low-density a-InGaZnO4 model with ρ = 4.75 g·cm⁻³, O atom (bonded to 3 In; to 3 In and 1 Zn without the defect; 2.48 Å from the defect) at an O vacancy (charge +2; the missing O was bonded to 2 In and 1 Zn; nearest metals In at 2.2 Å, Zn at 2.3 Å, In at 2.4 Å, Ga at 3.2 Å and In at 3.5 Å) / LAK on r2SCAN geometries (remark: such values missed their lab check; a learned potential made the glass; includes a lasting rearrangement of the glass) / oxygen-17 quadrupolar coupling C_Q 3.57 MHz
amorphous SiO2 surface with a Si-CH3 density of 4.1 nm⁻², reaction Hf(MeCp)2Me(OMe) → Hf(MeCp)2(OMe)* + Me* (opening one of the surface's Si-O bonds; Hf(MeCp)2Me(OMe) = methoxo(methyl)bis(methylcyclopentadienyl)hafnium), lateral cell area: 1.45 nm² / optB88-vdW//r2SCAN+rVV10 (remark: r2SCAN+rVV10 missed its lab check on barriers; a lower path may exist; may include the release of crowding strain; one patch of a glass that a learned potential made; the slab may have a lower form) / activation energy E_a referenced to the adsorbed state 2.06 eV / E_TS relative to the separated reactants 1.09 eV